[r²SCAN] Ca₄MgZn₅ [P4/mmm, No. 123]: elastic constant C11 = 55.7 GPa, elastic constant C12 = 30.4 GPa, elastic constant C13 = 28.4 GPa, elastic constant C33 = 66.5 GPa, elastic constant C44 = 33.9 GPa, elastic constant C66 = 32.2 GPa
[r²SCAN] Sc₄NbN₅ [Immm, No. 71]: elastic constant C44 = 180 GPa, elastic constant C55 = 185 GPa, elastic constant C66 = 176 GPa
[r²SCAN] Ti₂NbMo [Cmcm, No. 63]: elastic constant C11 = 212 GPa, elastic constant C12 = 121 GPa, elastic constant C13 = 105 GPa, elastic constant C22 = 223 GPa, elastic constant C23 = 132 GPa, elastic constant C33 = 242 GPa
[r²SCAN] MgPt₅Ge [P4/mmm, No. 123]: elastic constant C11 = 286 GPa, elastic constant C12 = 178 GPa, elastic constant C13 = 154 GPa, elastic constant C33 = 269 GPa, elastic constant C44 = 85.3 GPa, elastic constant C66 = 118 GPa
[r²SCAN] strontium hexafluorosilicate [R3̄m, No. 166]: elastic constant C11 = 110 GPa, elastic constant C12 = 57.6 GPa, elastic constant C13 = 37.9 GPa, elastic constant C33 = 157 GPa, elastic constant C44 = 30.4 GPa, elastic constant C14 = 5.3 GPa
[r²SCAN] Pd₄AgSn [C2/m, No. 12]: elastic constant C11 = 209 GPa, elastic constant C12 = 152 GPa, elastic constant C13 = 112 GPa, elastic constant C22 = 187 GPa, elastic constant C23 = 142 GPa, elastic constant C33 = 194 GPa
[r²SCAN] Pt₂InGa [Pmmn, No. 59] (remark: elastically unstable): elastic constant C11 = 178 GPa, elastic constant C12 = 107 GPa, elastic constant C13 = 126 GPa, elastic constant C22 = 308 GPa, elastic constant C23 = 96.4 GPa, elastic constant C33 = 145 GPa
[r2SCAN+rVV10] C11H12O5S [P-1]: elastic constant C44 = 9.6 GPa, elastic constant C55 = 6.5 GPa, elastic constant C66 = 5.4 GPa, elastic constant C14 = -0.3 GPa, elastic constant C15 = -3.5 GPa, elastic constant C16 = -1.2 GPa
[r²SCAN] Ba₂IrO₃ [Immm, No. 71]: elastic constant C11 = 319 GPa, elastic constant C12 = 65.3 GPa, elastic constant C13 = 50.0 GPa, elastic constant C22 = 138 GPa, elastic constant C23 = 69.8 GPa, elastic constant C33 = 195 GPa
[r2SCAN+U] ZnV₂O(PO₄)₂ [Pnma, No. 62]: elastic constant C44 = 29.3 GPa, elastic constant C55 = 53.8 GPa, elastic constant C66 = 48.8 GPa
[r²SCAN] Pt₂AuGa₄ [C2/m, No. 12]: elastic constant C46 = 4.9 GPa
[r²SCAN] LaRhP [P63/mmc]: elastic constant C11 = 194 GPa, elastic constant C12 = 131 GPa, elastic constant C13 = 74.4 GPa, elastic constant C33 = 159 GPa, elastic constant C44 = 33.4 GPa